When a silicon dangling bond with three oxygen back bonds near the interface between SiO2 and Si(001) (model 2) (2.6 Å into the amorphous SiO2 from interface 1, total charge 0, reaction: Si-H + H2S → Si-SH + H2) is calculated with r²SCAN (remark: one path at one site in one model; not checked against measurements), the IS energy vs. isolated neutral passivated site + H2S(g) is -0.04 eV, the transition-state energy relative to the isolated neutral passivated site and gas-phase H2S is 2.47 eV and the final-state energy relative to the isolated neutral passivated site and gas-phase H2S is 0.21 eV.